Calculated properties

PBEsol run on Ta2O4S in C2/m, at 1.5 GPa finished: longest distance from O to its first shell of neighbours = 1.928 Å, change in volume = -1.296 %